Computed values

HSE06 on r2SCAN geometries predicts that a Ga atom (bonded to 4 O; 3.16 Å from the defect) at an O vacancy holding two H (charge +2; as one H on metal and a hydroxyl; the missing O was bonded to 1 In and 2 Ga; nearest metals Ga at 1.8 Å, Ga at 1.9 Å, In at 2.5 Å, Ga at 3.2 Å and Ga at 3.6 Å) in amorphous indium-gallium oxide (1:5 In:Ga) (remark: such values missed their lab check; a learned potential made the glass) has a ⁷¹Ga C_Q of -20.4 MHz. LAK on r2SCAN geometries predicts that a Ga atom (bonded to 4 O at 1.82 to 1.88 Å) (the 2nd highest in coupling of 3 such) in In-Ga-Zn oxide (amorphous, 1:4:1 metal atomic ratio) (melt-quench model no. 3, without defects) (remark: such values missed their lab check; a learned potential made the glass) has a ⁷¹Ga C_Q of 19.9 MHz. r2SCAN gives a Ga atom (bonded to 4 O; 3.85 Å from the defect) at an O vacancy holding two H (charge +2; as one H on metal and a hydroxyl; the missing O was bonded to 2 Ga and 1 Zn; nearest metals Ga at 1.8 Å, Ga at 2.1 Å, Zn at 2.5 Å, Ga at 2.9 Å and Ga at 3.1 Å) in amorphous gallium-zinc oxide (5:1 Ga:Zn) (remark: such values missed their lab check; a learned potential made the glass) a ⁷¹Ga C_Q of 32.5 MHz and a quadrupole asymmetry parameter η of 0.61. HSE06 on r2SCAN geometries predicts that a Ga atom (bonded to 4 O; 2.63 Å from the defect) at an O vacancy holding one H (charge +1; as H on metal; the missing O was bonded to 2 Ga and 1 Zn; nearest metals Ga at 2.1 Å, Zn at 2.4 Å, Ga at 2.5 Å, Ga at 2.6 Å and Zn at 3.2 Å) in amorphous gallium-zinc oxide (2:1 Ga:Zn) (remark: such values missed their lab check; a learned potential made the glass) has a ⁷¹Ga C_Q of 19.2 MHz.